Simulation summary

p(2×2) asymmetric-dimer reconstruction of clean Si(100), surface Si atom (bonded to 3 Si, and to N of the adsorbate; 0.5 Å below the adsorbate-free surface's top heavy atom) beside intact adsorbed NH3, θ = 0.85 nm⁻² / r2SCAN+rVV10 / shortest bond length Si-Si 2.35 Å / longest bond length Si-Si 2.41 Å / bond length Si-N (to the adsorbate) 1.95 Å